Calculated properties

When K2Au2SnS4 (P-1) is calculated with r²SCAN+rVV10 with independent particles and HSE06's gap, at 589 nm, the birefringence at 589 nm, if that lies below the direct gap is 0.152 and the refractive index at 589 nm, if that lies below the direct gap is 2.38.
We ran r²SCAN with independent particles and HSE06's gap, at 589 nm on RbCu2TaS4 (Pma2) and found that its birefringence at 589 nm, if that lies below the direct gap is 0.270 and its refractive index at 589 nm, if that lies below the direct gap is 2.30.
When SnBrF (P4/nmm) is calculated with r²SCAN with independent particles and HSE06's gap, at 589 nm, the birefringence at 589 nm, if that lies below the direct gap is 0.351 and the refractive index at 589 nm, if that lies below the direct gap is 2.42.
When ordered Ge0.5Si0.5P (P3m1) is calculated with r²SCAN+rVV10 with independent particles and HSE06's gap, at 589 nm, the birefringence at 589 nm, if that lies below the direct gap is 0.150 and the refractive index at 589 nm, if that lies below the direct gap is 3.46.
We ran r²SCAN+rVV10 with independent particles and HSE06's gap, at 589 nm on Si6ICl2 (C2/m) and found that its birefringence at 589 nm, if that lies below the direct gap is 0.209 and its refractive index at 589 nm, if that lies below the direct gap is 2.92.
We ran r²SCAN+rVV10 with independent particles and HSE06's gap, at 589 nm on Na2SnO2 (P212121) and found that its birefringence at 589 nm, if that lies below the direct gap is 0.197 and its refractive index at 589 nm, if that lies below the direct gap is 2.15.
When ZrOSe (P213) is calculated with r²SCAN with independent particles and HSE06's gap, at 589 nm, the birefringence at 589 nm, if that lies below the direct gap is 0.000 and the refractive index at 589 nm, if that lies below the direct gap is 2.94.
When BaSrCaSeO6 (F-43m) is calculated with r²SCAN with independent particles and HSE06's gap, at 589 nm, the birefringence at 589 nm, if that lies below the direct gap is 0.000 and the refractive index at 589 nm, if that lies below the direct gap is 1.91.
We ran r²SCAN+rVV10 with independent particles and HSE06's gap, at 589 nm on gallium monoxide (Imm2) and found that its birefringence at 589 nm, if that lies below the direct gap is 0.236 and its refractive index at 589 nm, if that lies below the direct gap is 2.05.
When Sr2P2Se6 (P2_1/c) is calculated with r²SCAN with independent particles and HSE06's gap, at 589 nm, the birefringence at 589 nm, if that lies below the direct gap is 0.093 and the refractive index at 589 nm, if that lies below the direct gap is 2.55.
We ran r²SCAN with independent particles and HSE06's gap, at 589 nm on Mo2Sb3O9(BO3) (P1) and found that its birefringence at 589 nm, if that lies below the direct gap is 0.159 and its refractive index at 589 nm, if that lies below the direct gap is 2.24.
We ran r²SCAN with independent particles and HSE06's gap, at 589 nm on silver zinc pyrophosphate (P4_2/mnm) and found that its birefringence at 589 nm, if that lies below the direct gap is 0.013 and its refractive index at 589 nm, if that lies below the direct gap is 1.73.
We ran r²SCAN+rVV10 with independent particles and HSE06's gap, at 589 nm on Hg3AsSe4Br (P63mc) and found that its birefringence at 589 nm, if that lies below the direct gap is 0.627 and its refractive index at 589 nm, if that lies below the direct gap is 3.35.
When CaTiGeO5 (P2_1/c) is calculated with r²SCAN with independent particles and HSE06's gap, at 589 nm, the birefringence at 589 nm, if that lies below the direct gap is 0.159 and the refractive index at 589 nm, if that lies below the direct gap is 2.02.
When cesium trifluoride (Cmcm) is calculated with r²SCAN with independent particles and HSE06's gap, at 589 nm, the birefringence at 589 nm, if that lies below the direct gap is 0.898 and the refractive index at 589 nm, if that lies below the direct gap is 1.84.
When Cs2ScInBr6 (Fm-3m) is calculated with r²SCAN+rVV10 with independent particles and HSE06's gap, at 589 nm, the birefringence at 589 nm, if that lies below the direct gap is 0.000 and the refractive index at 589 nm, if that lies below the direct gap is 2.03.
We ran r²SCAN+rVV10 with independent particles and HSE06's gap, at 589 nm on ordered Na0.5Li0.5SiC2 (P3m1) and found that its birefringence at 589 nm, if that lies below the direct gap is 0.090 and its refractive index at 589 nm, if that lies below the direct gap is 2.57.
We ran r²SCAN+rVV10 with independent particles and HSE06's gap, at 589 nm on Li2CaTeI2 (R3m) and found that its birefringence at 589 nm, if that lies below the direct gap is 0.038 and its refractive index at 589 nm, if that lies below the direct gap is 2.10.
When rocksalt strontium sulfide is calculated with r²SCAN with independent particles and HSE06's gap, at 589 nm, the birefringence at 589 nm, if that lies below the direct gap is 0.000 and the refractive index at 589 nm, if that lies below the direct gap is 2.14.
When ilmenite-type TiSnO3 is calculated with r²SCAN+rVV10 with independent particles and HSE06's gap, at 589 nm, the birefringence at 589 nm, if that lies below the direct gap is 0.198 and the refractive index at 589 nm, if that lies below the direct gap is 2.52.
We ran r²SCAN+rVV10 with independent particles and HSE06's gap, at 589 nm on sodium sulfide (P6_3/mmc) and found that its birefringence at 589 nm, if that lies below the direct gap is 0.009 and its refractive index at 589 nm, if that lies below the direct gap is 2.04.
We ran r²SCAN+rVV10 with independent particles and HSE06's gap, at 589 nm on ordered SnBr1.75Cl0.25 (Pm) and found that its birefringence at 589 nm, if that lies below the direct gap is 0.135 and its refractive index at 589 nm, if that lies below the direct gap is 2.50.
We ran r²SCAN with independent particles and HSE06's gap, at 589 nm on KY(TeO3)2 (Pnma) and found that its birefringence at 589 nm, if that lies below the direct gap is 0.109 and its refractive index at 589 nm, if that lies below the direct gap is 1.90.
When Sr3SnCl8 (I4/mmm) is calculated with r²SCAN+rVV10 with independent particles and HSE06's gap, at 589 nm, the birefringence at 589 nm, if that lies below the direct gap is 0.002 and the refractive index at 589 nm, if that lies below the direct gap is 1.89.
When Rb3TaSe4 (Pnma) is calculated with r²SCAN+rVV10 with independent particles and HSE06's gap, at 589 nm, the birefringence at 589 nm, if that lies below the direct gap is 0.027 and the refractive index at 589 nm, if that lies below the direct gap is 2.24.
We ran r²SCAN+rVV10 with independent particles and HSE06's gap, at 589 nm on SiClF2 (P2_1/c) and found that its birefringence at 589 nm, if that lies below the direct gap is 0.182 and its refractive index at 589 nm, if that lies below the direct gap is 1.69.
When Ca2VN3 (C2/c) is calculated with r²SCAN+rVV10 with independent particles and HSE06's gap, at 589 nm, the birefringence at 589 nm, if that lies below the direct gap is 0.099 and the refractive index at 589 nm, if that lies below the direct gap is 2.72.
We ran r²SCAN+rVV10 with independent particles and HSE06's gap, at 589 nm on boron sulfide (P-6c2) and found that its birefringence at 589 nm, if that lies below the direct gap is 0.751 and its refractive index at 589 nm, if that lies below the direct gap is 2.31.
We ran r²SCAN+rVV10 with independent particles and HSE06's gap, at 589 nm on Cd2Cl5(CN) (Cm) and found that its birefringence at 589 nm, if that lies below the direct gap is 0.600 and its refractive index at 589 nm, if that lies below the direct gap is 1.84.
We ran r²SCAN with independent particles and HSE06's gap, at 589 nm on Hg4Sb4O5Br6 (P2_1/c) and found that its birefringence at 589 nm, if that lies below the direct gap is 0.418 and its refractive index at 589 nm, if that lies below the direct gap is 2.23.
When AgMoO2(AsO4) (P2_1/c) is calculated with r²SCAN with independent particles and HSE06's gap, at 589 nm, the birefringence at 589 nm, if that lies below the direct gap is 0.235 and the refractive index at 589 nm, if that lies below the direct gap is 2.18.
We ran r²SCAN+rVV10 with independent particles and HSE06's gap, at 589 nm on TeBr2Cl2 (P2/c) and found that its birefringence at 589 nm, if that lies below the direct gap is 0.406 and its refractive index at 589 nm, if that lies below the direct gap is 2.49.